Computed values

formula  space group  theory  K0 [GPa]
cubic trilithium bismuthide  -  DFT-PBE  29
tetragonal ordered CdS₀.₄Se₀.₂Te₀.₄  #119  Stillinger-Weber (force field)  50